Computed values

| Formula | Space group | System | Functional | n(0) (IPA) | Long-wavelength birefringence in the independent-particle approximation |
|---|---|---|---|---|---|
| B2SeS | R3m | gap: HSE06, wavelength: 589, thickness: 500 | r²SCAN with independent particles and HSE06's gap, at long wavelengths | 2.52 | 0.409 |
| K7La5H2O10 | C2/m, No. 12 | gap: HSE06, wavelength: 589, thickness: 500 | r²SCAN with independent particles and HSE06's gap, at long wavelengths | 1.80 | 0.077 |